First-principles data

## third intermediate in the aqueous cleavage of the Si-Si bond of SiH3-SiH3 (a cluster model of silicon) by F⁻, 6 further explicit waters, etchant at 1 mol/L, associative path; at this point: with the bond broken and a new group on the center
ωB97M-V/SMD//B3LYP-D4 results
intrinsic atomic orbital (IAO) charge on the Si center: 1.06 e
IAO atomic charge on the departing Si atom: -0.28 e

## the second transition state in the aqueous cleavage of the Si-Ge bond of SiH(GeH3)2-GeH3 (a cluster model of SiGe) by water (helped by H3PO4), 3 further explicit waters, etchant at 1 mol/L, direct path with no adduct; at this point: 3 H transfers
ωB97M-V/SMD//B3LYP-D4 results
intrinsic atomic orbital (IAO) charge on the Si center: 0.74 e
IAO atomic charge on the departing Ge atom: -0.11 e

## the second transition state in the aqueous cleavage of the Si-Ge bond of Si(OH)-Ge at a corner of a ten-atom cage cut from silicon and capped with H, as on a (111) face, with Si elsewhere (a cluster model of SiGe) by water, 3 further explicit waters, in pure water, direct path with no adduct; at this point: H transfer
ωB97M-V/SMD//B3LYP-D4 results
intrinsic atomic orbital (IAO) charge on the Si center: 1.08 e
IAO atomic charge on the departing Ge atom: -0.24 e

## the second intermediate in the aqueous cleavage of the Si-Ge bond of Si(OH)3-Ge(GeH3)3 (a cluster model of SiGe) by water, 3 further explicit waters, in pure water, associative path; at this point: with the bond broken and a new group on the center
ωB97M-V/SMD//B3LYP-D4 results
intrinsic atomic orbital (IAO) charge on the Si center: 1.97 e
IAO atomic charge on the departing Ge atom: -0.46 e

## third transition state in the aqueous cleavage of the Si-Si bond of SiH3-SiH3 (a cluster model of silicon) by OH⁻, 6 further explicit waters, etchant at 1 mol/L, associative path; at this point: H transfer
ωB97M-V/SMD//B3LYP-D4 results
intrinsic atomic orbital (IAO) charge on the Si center: 1.01 e
IAO atomic charge on the departing Si atom: -0.05 e

## SiGe model cluster Si(GeH3)(OH)2-GeH3 at the second intermediate of its silicon–germanium bond cleavage by HF in aqueous medium, 4 further explicit waters, etchant at 1 mol/L, associative path; at this point: with the bond broken and a new group on the center
ωB97M-V/SMD//B3LYP-D4 results
intrinsic atomic orbital (IAO) charge on the Si center: 1.59 e
IAO atomic charge on the departing Ge atom: -0.34 e
Wiberg bond index of the newly formed Si–F bond: 0.61

## intermediate II of the aqueous-phase hydrolysis of Si–Ge in Si(GeH3)(OH)2–GeH3 (SiGe cluster), 4 further explicit waters, in pure water, associative path; at this point: with the bond broken and a new group on the center
ωB97M-V/SMD//B3LYP-D4 results
intrinsic atomic orbital (IAO) charge on the Si center: 1.57 e
IAO atomic charge on the departing Ge atom: -0.36 e

## the second intermediate in the aqueous cleavage of the Si-Si bond of Si(OH)3-Si(OH)3 (a cluster model of silicon) by OH⁻, 3 further explicit waters, etchant at 1 mol/L, associative path; at this point: with the bond broken and a new group on the center
ωB97M-V/SMD//B3LYP-D4 results
intrinsic atomic orbital (IAO) charge on the Si center: 1.92 e
IAO atomic charge on the departing Si atom: 0.80 e